Calculated properties

gaseous TaCl4(NEtMe), name: tetrachloro(ethylmethylamido)tantalum by binary-encounter-Bethe (BEB) theory on G0W0 levels//ωB97X-D3(BJ) (remark: not checked against measurements) => 100 eV total electron ionisation (EI) cross-section 28.2 Å², 200 eV total electron ionisation (EI) cross-section 22.0 Å², 500 eV total electron ionisation (EI) cross-section 12.7 Å², 1000 eV total electron ionisation (EI) cross-section 7.63 Å²
gaseous CrO2Cl(NH2), name: amidochlorodioxochromium by binary-encounter-Bethe (BEB) theory on G0W0 levels//ωB97X-D3(BJ) (remark: not checked against measurements) => 100 eV total electron ionisation (EI) cross-section 12.2 Å², 200 eV total electron ionisation (EI) cross-section 10.3 Å², 500 eV total electron ionisation (EI) cross-section 6.36 Å², 1000 eV total electron ionisation (EI) cross-section 3.94 Å²
gaseous Sc(OAc)3, name: tris(acetato)scandium by binary-encounter-Bethe (BEB) theory on Hartree-Fock orbitals with an ωB97M-V threshold (remark: not checked against measurements) => 100 eV total electron ionisation (EI) cross-section 23.0 Å², 200 eV total electron ionisation (EI) cross-section 19.6 Å², 500 eV total electron ionisation (EI) cross-section 12.2 Å², 1000 eV total electron ionisation (EI) cross-section 7.54 Å²
gaseous HfCl3Br, name: bromotrichlorohafnium by binary-encounter-Bethe (BEB) theory on G0W0 levels//ωB97X-D3(BJ) (remark: not checked against measurements) => 100 eV total electron ionisation (EI) cross-section 17.0 Å², 200 eV total electron ionisation (EI) cross-section 13.1 Å², 500 eV total electron ionisation (EI) cross-section 7.46 Å², 1000 eV total electron ionisation (EI) cross-section 4.47 Å²
gaseous WO2(OH)2, name: dihydroxodioxotungsten by binary-encounter-Bethe (BEB) theory on G0W0 levels//ωB97X-D3(BJ) (remark: not checked against measurements) => 100 eV total electron ionisation (EI) cross-section 11.3 Å², 200 eV total electron ionisation (EI) cross-section 9.75 Å², 500 eV total electron ionisation (EI) cross-section 6.12 Å², 1000 eV total electron ionisation (EI) cross-section 3.81 Å²
gaseous ZrF4(NMe3), name: tetrafluoro(trimethylamine)zirconium by binary-encounter-Bethe (BEB) theory on G0W0 levels//ωB97X-D3(BJ) (remark: not checked against measurements) => 100 eV total electron ionisation (EI) cross-section 18.9 Å², 200 eV total electron ionisation (EI) cross-section 16.3 Å², 500 eV total electron ionisation (EI) cross-section 10.3 Å², 1000 eV total electron ionisation (EI) cross-section 6.40 Å²
gaseous NbCl5(NCMe), name: (acetonitrile)pentachloroniobium by binary-encounter-Bethe (BEB) theory on G0W0 levels//ωB97X-D3(BJ) (remark: not checked against measurements) => 100 eV total electron ionisation (EI) cross-section 27.9 Å², 200 eV total electron ionisation (EI) cross-section 21.7 Å², 500 eV total electron ionisation (EI) cross-section 12.5 Å², 1000 eV total electron ionisation (EI) cross-section 7.50 Å²
gaseous Si(OH)3(OMe), name: trihydroxy(methoxy)silane by binary-encounter-Bethe (BEB) theory on G0W0 levels//ωB97X-D3(BJ) (remark: not checked against measurements) => 100 eV total electron ionisation (EI) cross-section 13.0 Å², 200 eV total electron ionisation (EI) cross-section 11.0 Å², 500 eV total electron ionisation (EI) cross-section 6.74 Å², 1000 eV total electron ionisation (EI) cross-section 4.16 Å²
gaseous MoF5(SMe), name: pentafluoro(methanethiolato)molybdenum by binary-encounter-Bethe (BEB) theory on G0W0 levels//ωB97X-D3(BJ) (remark: not checked against measurements) => 100 eV total electron ionisation (EI) cross-section 16.3 Å², 200 eV total electron ionisation (EI) cross-section 14.2 Å², 500 eV total electron ionisation (EI) cross-section 9.06 Å², 1000 eV total electron ionisation (EI) cross-section 5.68 Å²
gaseous CF3COMe, name: 1,1,1-trifluoroacetone by binary-encounter-Bethe (BEB) theory on G0W0 levels//ωB97X-D3(BJ) (remark: not checked against measurements) => 100 eV total electron ionisation (EI) cross-section 10.6 Å², 200 eV total electron ionisation (EI) cross-section 9.47 Å², 500 eV total electron ionisation (EI) cross-section 6.10 Å², 1000 eV total electron ionisation (EI) cross-section 3.84 Å²
gaseous SiF2BrI, name: bromodifluoroiodosilane by binary-encounter-Bethe (BEB) theory on G0W0 levels//ωB97X-D3(BJ) (remark: not checked against measurements) => 100 eV total electron ionisation (EI) cross-section 12.8 Å², 200 eV total electron ionisation (EI) cross-section 10.1 Å², 500 eV total electron ionisation (EI) cross-section 5.97 Å², 1000 eV total electron ionisation (EI) cross-section 3.63 Å²
gaseous GaCl2Br, name: bromodichlorogallium by binary-encounter-Bethe (BEB) theory on G0W0 levels//ωB97X-D3(BJ) (remark: not checked against measurements) => 100 eV total electron ionisation (EI) cross-section 12.5 Å², 200 eV total electron ionisation (EI) cross-section 9.88 Å², 500 eV total electron ionisation (EI) cross-section 5.92 Å², 1000 eV total electron ionisation (EI) cross-section 3.66 Å²